DFT results

r²SCAN+rVV10 run on a free-standing (100) film of 5 cation layers cut from polar orthorhombic (Pca21) Hf0.5Zr0.5O2, polar axis c, Hf and Zr in alternate planes, bare (remark: not checked against measurements) finished: average bond length of 2-fold coordinated O at the negative polar surface = 2.02 Å, average Bader charge of O bonded to 2 cations at the negative polar face = -1.27 e, average bond length of 3-fold coordinated O at the negative polar surface = 2.08 Å, average Bader charge of O bonded to 3 cations at the negative polar face = -1.31 e, average bond length of 4-fold coordinated O at the negative polar surface = 2.23 Å, average Bader charge of O bonded to 4 cations at the negative polar face = -1.35 e